DFT results

1. interstitial O in a bcc W Σ27 (1 -4 1)/(-11 -4 5) asymmetric GB with 35.4° misorientation, site ranked 63 of 88 from the most stable by a learned potential, 0.78 solute atoms per nm²: PBEsol + Landauer transport (remark: the same calculation in r2SCAN missed its lab check on pure metals' clean boundaries) RA_doped − RA_clean 0.17 fΩ m², areal resistance 1.53 fΩ m², mean probability of electron backscattering into the (1 -4 1) grain for incidence from that grain 59.4 %, mean probability of electron backscattering into the (-11 -4 5) grain for incidence from that grain 58.6 %, area-normalized Landauer conductance 0.3846 ×10¹⁵ S/m²
2. Mg-doped Σ3 (111)[1-10] coherent twin grain boundary of fcc Ir, substituting for Ir, 5.21 solute atoms per nm²: r²SCAN + Landauer transport (remark: this method missed its lab check on pure metals' clean boundaries; may not be converged) RA_doped − RA_clean 0.593 fΩ m², areal resistance 0.691 fΩ m², R̄ 56.7 %, area-normalized Landauer conductance 0.8210 ×10¹⁵ S/m²
3. Ta substituting for Cu at the (211) twin boundary in θ-CuAl2, 2.71 solute atoms per nm²: r²SCAN + Landauer transport (remark: this method missed its lab check on pure metals' clean boundaries; may include another fault beside the boundary; a lower, rearranged form isn't counted; the solute changed the boundary's structure; may not be converged) RA_doped − RA_clean 0.269 fΩ m², areal resistance 1.18 fΩ m², R̄ 53.0 %, area-normalized Landauer conductance 0.4478 ×10¹⁵ S/m²
4. Sn-decorated Σ11 (113)[1-10] STGB of FCC Rh, substituting for Rh, 1.19 solute atoms per nm²: r²SCAN + Landauer transport (remark: this method missed its lab check on pure metals' clean boundaries; may not be converged) RA_doped − RA_clean 0.072 fΩ m², areal resistance 0.266 fΩ m², R̄ 38.6 %, area-normalized Landauer conductance 1.450 ×10¹⁵ S/m²
5. Ni substituting for Ru at the Σ9 (221)[1-10] symmetric tilt grain boundary in CsCl-type RuAl, 3.75 solute atoms per nm²: r²SCAN + Landauer transport (remark: this method missed its lab check on pure metals' clean boundaries; the solute hardly binds there; the solute's site lies off the boundary plane; may not be converged) RA_doped − RA_clean 0.425 fΩ m², areal resistance 1.28 fΩ m², R̄ 63.8 %, area-normalized Landauer conductance 0.4999 ×10¹⁵ S/m²